When the (100) surface of MgAuZn2 in I-4m2 (6.1 Å film) is calculated with r²SCAN+SOC (remark: doubtful: it includes the strain energy of another functional's geometry), the surface energy σ is 1.03 J m-2.

When Mg6AuGa in I4/mmm is calculated with DFT (PBEsol), the formation energy is -0.18 eV/atom.

When tin-site cadmium (CdSn) (4-fold site) in BiSn₃Pd₄Ba₂ in No. 115 (1/9 substitution) is calculated with rev-vdW-DF2 (remark: doubtful: it includes the strain energy of another functional's geometry), the substitutional energy is 0.16 eV.

When Mg substituting for In (site 2 of 4) in In7P5As2 in I-4m2 (1 in 14) is calculated with DFT (PBEsol), the computed widest DOS gap near the Fermi level E_F is 0.335 eV and the computed E_LUMO − E_HOMO is 0.000 eV.

When a two-dimensional crystal of Mo₂WSe₃Te₃ in No. 8 (number of layers: 1) is calculated with r²SCAN+D3(BJ), the m_e* is 0.47 m0.

When the (010) surface plane of TiSi in No. 63 (4.7 Å thick film) is calculated with r2SCAN meta-GGA, the surface energy σ is 1.76 J m-2.

We ran DFT (PBEsol) on W substituting for Cu (site 2 of 2) in Cu3AsSe4 in I-42m (1 in 12) and found that its density of states N(E) averaged over approximately E_F ± 0.4 eV is 0.389 states/eV per atom.

We ran PBEsol+SOC on aluminum-site gold (AuAl) (site 4 of 4) in kyanite (Al₂SiO₅) in No. 2 (1/8 substitution) (remark: doubtful: the moment doesn't fit the electron count, so bands are partly filled on this k-mesh) and found that its net spin magnetisation per cell is 1.457 μ_B, its largest on-site spin moment is 0.674 μ_B and its maximum on-site orbital magnetic moment (absolute value) is 0.166 μ_B.

We ran r2SCAN meta-GGA on the (110) surface plane of Pd₅Hf₃ in No. 123 (7.2 Å thick film) and found that its WF is 4.20 eV.

When Cd substituting for Au in Pd2Au3In3 in P31m (1 in 9) is calculated with r2SCAN meta-GGA, the lattice constant a is 7.227 Å, the unit cell dimension c is 3.315 Å, the avg. dopant–NN distance (12 neighbors) is 3.058 Å and the volume change per atom is 1.037 %.

We ran HSE06 hybrid DFT on SnGe₄S₂Te₃ in No. 160 (remark: doubtful: it includes the strain energy of another functional's geometry) and found that its formation energy is -0.10 eV/atom.

When the (112̄0) surface plane of CoLaPoO₆ in No. 149 (10.4 Å thick film) is calculated with HISS, the ionization energy is 7.10 eV.

We ran r2SCAN meta-GGA on a (100) film of SrCa2Zn2 (about 9 Å thick (on the ordered crystal's own axes), with Li for the outermost Ca) and found that its WF is 2.67 eV.

We ran r2SCAN meta-GGA on the (100) surface of Pt2Pd2Ni5 in C2/m (20.8 Å film) and found that its density of states N(E) averaged over approximately E_F ± 0.2 eV is 1.046 states/eV per atom, its near-E_F spin polarization is -75.04 % and its largest on-site spin moment is 1.003 μ_B.

We ran vdW-DF on PtNi6Zn2 in C2/m and found that its density of states N(E) averaged over approximately E_F ± 0.2 eV is 1.192 states/eV per atom, its near-E_F spin polarization is -52.18 % and its largest on-site spin moment is 0.339 μ_B.

We ran MACE-MPA-0 (machine-learned potential) on Sc₆Mg₂O in No. 225 (remark: without LO-TO splitting) and found that its highest-frequency Γ mode without LO–TO splitting is 331 1/cm.

We ran r2SCAN meta-GGA on selenium-site antimony (SbSe) (next to 3 Cu and 1 Si) in Cu₂SiSe₃ in No. 44 (1/15 substitution) and found that its lattice constant a is 3.876 Å, its lattice parameter b is 11.66 Å, its unit cell dimension c is 5.589 Å, its avg. dopant–NN distance (4 neighbors) is 2.486 Å and its volume change per atom is 1.595 %.

We ran HSE06 hybrid DFT on the (001) surface plane of AuSrP in No. 198 (13.1 Å thick film) and found that its computed energy band gap is 0.55 eV.

We ran HSE06 hybrid DFT on a neutral zirconium vacancy defect (VZr) (next to 3 C and 3 N) in ZrHfCN in No. 156 (32-atom cell, chemical potentials of the pure elements) (remark: doubtful: it includes the strain energy of another functional's geometry) and found that its defect formation energy is 7.36 eV.

When the (110) surface plane of Pd₃NbZr₄ in No. 123 (9.6 Å thick film) is calculated with r²SCAN+D3(BJ), the WF is 3.91 eV.

When Zn₅SeTe₄ in No. 8 is calculated with BEEF-vdW, the m_e* is 0.09 m0.

When the (100) surface plane of NiSr₂O₃Cl in No. 129 (7.6 Å thick film) is calculated with r2SCAN meta-GGA, the ionization energy is 4.93 eV.

When the (101̄1) surface plane of AlGa₂La₄ in No. 166 (8.8 Å thick film) is calculated with SevenNet-l3i5 (machine-learned potential), the surface energy σ is 0.57 J m-2.

We ran r2SCAN meta-GGA on GaCrV₂O₆ in No. 146 and found that its lattice constant a is 5.001 Å and its unit cell dimension c is 13.68 Å.